Calculated properties

We ran r2SCAN on a (10$\bar{1}$3)-oriented Ta$_5$Nb$_2$ surface (space group P6/mmm, No. 191) and found that its surface energy σ is 2.53 J m-2.

We ran HSE06 on Rb$_3$PO$_4$ (space group Pnma, No. 62) and found that its calculated E$_{gap}$ is 5.42 eV.

We ran HSE06 on SrLaGaSnO6 (space group Pc) and found that its net spin moment is 0.00 Bohr magnetons per atom.

We ran r2SCAN on HfZn$_2$In (space group P4/mmm, No. 123) and found that its B$_0$ is 106 GPa.

We ran HSE06 with spin-orbit coupling where it matters, at 300 K on Cu2Ga2SeS3 (space group C2) and found that its density of states effective mass for electrons m$_{de}$ with the HSE06 hybrid functional is 0.18 m0.

We ran Boltzmann equation in the hybrid HSE06 on Na$_2$InHf$_2$N$_4$F (space group R$\bar{3}$m, No. 166) (temperature: 300) and found that its direction-averaged lattice thermal conductivity κ$_{lat}$ at 300 K from the HSE06 phonon BTE is 9.42 W/(m K), its HSE06 lattice thermal conductivity along the least conductive direction at 300 K is 2.04 W/(m K), its HSE06 anisotropy ratio (max/min) of the lattice thermal conductivity at 300 K is 6.4, its HSE06 average phonon linewidth-to-frequency ratio at 300 K is 2.2 % and its fractional contribution of the wave-like channel to κ$_{ph}$ at T = 300 K (BTE, HSE06 force constants) is 3.01 %.

When TiVO$_3$ (space group R$\bar{3}$, No. 148) is calculated with r2SCANh, the volume is 10.3 Å^3/atom.

We ran r2SCAN on Y$_{14}$N$_9$S$_5$ (space group R$\bar{3}$m, No. 166) and found that its polarised reflectance contrast ΔR at 555 nm is 16 points.

When SrY$_5$P$_2$S$_4$ (space group P6$_3$/mmc, No. 194) is calculated with r2SCAN, the volume is 22.6 Å^3/atom.

We ran PBEsol, Reuss's bound at 300 K on PdHg (space group P6$_3$/mmc, No. 194) and found that its Reuss-averaged bulk modulus at 300 K (PBEsol) is 107.2 GPa.

We ran r2SCANh on BaSrAuSb (space group P4/nmm, No. 129) and found that its net spin moment is 0.00 Bohr magnetons per atom.

We ran r2SCAN on LiSc$_2$Ni$_2$CuSn$_2$ (space group R3m, No. 160) and found that its volume is 15.6 Å^3/atom.

We ran r2SCAN on Cs$_{11}$BaYZr$_5$As$_{12}$ (space group P1, No. 1) and found that its signed distance to the hull of all other phases (positive above) is 31 meV/atom and its cohesive energy is 3.48 eV per atom.

We ran r2SCAN on LiAl3B8 (space group P6/mmm) and found that its B$_0$ is 161 GPa.

When ordered In$_{0.5}$Ga$_{0.5}$As$_{0.5}$P$_{0.5}$ (space group R3m, No. 160) is calculated with HSE06, the calculated minimum direct band gap is 0.71 eV and the calculated E$_{gap}$ with SO coupling is 0.59 eV.

We ran Boltzmann equation in PET-OMat, on a structure that the potential relaxed and DFT didn't, with Hg's mass set to 63.5 on HgNiO$_2$ (space group R$\bar{3}$m, No. 166) (temperature: 300, mass of: Hg, mass: 63.5) and found that its average lattice thermal conductivity at 300 K from the Boltzmann transport equation (machine-learned potential, mass of one element changed) is 20.25 W/(m K), its κ$_L$ along the highest-κ$_L$ direction with one element's mass modified (BTE, MLIP, 300 K) is 30.01 W/(m K), its lattice thermal conductivity along the least conductive direction at 300 K (BTE, machine-learned potential, atomic mass of one element changed) is 15.37 W/(m K), its lattice thermal conductivity anisotropy ratio κ$_{max}$/κ$_{min}$ at 300 K (BTE, machine-learned potential, one element's mass changed) is 1.95, its average isotopically pure lattice thermal conductivity at 300 K (BTE, machine-learning potential, atomic mass of one element changed) is 20.57 W/(m K) and its average fractional linewidth Γ/ω at T = 300 K from the ML-potential phonon BTE with a fictitious mass for one atomic species is 1.82 %.